First-principles data

hydroxylated α-cristobalite SiO₂(101) (single silanols, 4.9 OH/nm²), surface O atom (bonded to Si, and to Si of the adsorbate; 0.3 Å below the adsorbate-free surface's top heavy atom) beside the adsorbed product of the step O-SiH3* + O3 → O-SiH2(OOOH)* (earlier: SiH3(NiPr2) binds at O-H and loses NiPr2 as HNiPr2), at a coverage of 0.61/nm² / r2SCAN on r2SCAN+rVV10 geometries (remark: the product may have lower forms) / Bader charge of O (ground state): -1.63 e / Bader charge of O (with the core hole, counting its charge): -0.92 e
bixbyite indium oxide, vacancy–Zr defect pair (Va_{In}–Zr_{In}), charge -2, on the In site with 6 O at 2.18 Å and the In site with 6 O at 2.13 to 2.23 Å, atom: O with 1 Zr at 2.06 Å and 2 In at 2.07 to 2.11 Å, 2.1 Å from the defect / r²SCAN / Bader charge of O (ground state): -1.28 e / change in the Bader charge of O (from the perfect crystal): 0.01 e
hydroxylated monoclinic HfO2(-111), with 2.3 terminal OH and 2.3 bridging OH per nm², surface O atom (bonded to 3 Hf, and to Sn of the adsorbate; 1.1 Å below the adsorbate-free surface's top heavy atom) beside reacted Sn(NMe2)4 (turned into C8H25N4Sn (with H from the slab, on Hf and O)), coverage 0.76 per nm² / r2SCAN on r2SCAN+rVV10 geometries (remark: other products may be lower) / Bader charge of O (ground state): -1.35 e / Bader charge of O (with the core hole, counting its charge): -0.83 e
monoclinic zirconia, vacancy–N defect pair (Va_{O}–N_{O}), charge -1, on the O site with 4 Zr at 2.15 to 2.27 Å, atom: O with 3 Zr at 2.03 to 2.17 Å and 1 N at 2.58 Å, 2.6 Å from the defect / r²SCAN / Bader charge of O (ground state): -1.30 e / change in the Bader charge of O (from the perfect crystal): 0.00 e
clean α-Al₂O₃(0001) surface, surface O atom (bonded to 2 Al, and to Si of the adsorbate; 0.2 Å above the adsorbate-free surface's top heavy atom) beside reacted Si2H6 (split into H5Si2 (on O) and H (on Al)), at a coverage of 0.73/nm² / r2SCAN on r2SCAN+rVV10 geometries (remark: other products may be lower) / Bader charge of O (ground state): -1.68 e / Bader charge of O (with the core hole, counting its charge): -0.98 e
AlN(0001), with OH on three in four of the top Al atoms and H2O on the rest, surface O atom (bonded to H and Al; accepting an H bond from O, donating an H bond to Cl; 0.1 Å below the adsorbate-free surface's top heavy atom) beside reacted HfCl4 (split into Cl3Hf (on O) and Cl (with no bond to the surface)), coverage 1.00 per nm² / r2SCAN on r2SCAN+rVV10 geometries (remark: the slab has an unscreened polarization field; the surface is metastable, as it has a lower form; other products may be lower) / Bader charge of O (ground state): -1.48 e / Bader charge of O (with the core hole, counting its charge): -0.87 e
amorphous InGaZnO₄ with 6.9 OH groups/nm², surface O atom (bonded to Zn and Ga, and to C of the adsorbate; 0.5 Å below the adsorbate-free surface's top heavy atom) beside intact adsorbed C2H4, at a coverage of 0.86/nm² / r2SCAN on r2SCAN+rVV10 geometries (remark: one small patch, and a learned potential made the glass; the surface is metastable, as it has a lower form; a bond of the surface opens) / Bader charge of O (ground state): -1.20 e / Bader charge of O (with the core hole, counting its charge): -0.73 e
bare GaAs(110), O atom (bonded to H and C) of intact adsorbed acetic acid, coverage 0.74 per nm² / r2SCAN on r2SCAN+rVV10 geometries / Bader charge of O (ground state): -1.20 e
B4 zinc oxide, Mg–Li defect pair (Mg_{Zn}–Li_{Zn}), net charge -1 e / r²SCAN / Bader charge of O (one atom 3.4 Å from the defect's centre): -1.35 e / Bader charge of Zn (one atom 3.9 Å from the defect's centre): 1.26 e / Bader charge of Zn (mean over 2 atoms 4.6 Å from the defect's centre): 1.27 e
uncovered (110) face of tantalum, O atom (in OH; bonded to H, and to 3 Ta of the surface) of reacted H2O (split into OH (on Ta) and H (on Ta)), at a coverage of 0.81/nm² / r2SCAN on r2SCAN+rVV10 geometries (remark: other products may be lower) / Bader charge of O (ground state): -1.39 e / Bader charge of O (with the core hole, counting its charge): -0.96 e / adsorbate's gain of Bader electrons with the core hole (which overstates the charge transfer): 0.41
amorphous SiO₂ film between (111)-oriented platinum electrodes, O atom (bonded to 1 Si at 1.59 Å and 1 Pt at 2.00 Å with an angle of 132°; 1.8 Å into the amorphous SiO2 from the electrode's outer plane) in a stack / r²SCAN (remark: one small model of the interface; the stack has a lower, rebuilt form) / Bader charge of O (ground state): -1.35 e / gain of electrons on the atom with a core hole (in the bands within about 1 eV of the Fermi level): -0.05
β-gallium oxide, vacancy–S defect pair (Va_{O}–S_{O}), q = +2, 4-fold and 3-fold coordinated O sites, host O–Ga bond lengths 1.87–2.07 Å and 1.84–1.94 Å, respectively / r²SCAN / Bader charge of O (one atom 4.9 Å from the defect's centre): -1.30 e